Computed values

Q: What does PBEsol give for Na substituting for Zr (site 1 of 3) in HfZr3Sn2N2 [P3m1] (1 in 12) (remark: doubtful)?
A: The substitution energy is 1.99 eV.

Q: What does r2SCAN give for Sc_Au in NiAs-type AuSn (1/16 substitution) (remark: doubtful)?
A: The substitution energy is -0.49 eV.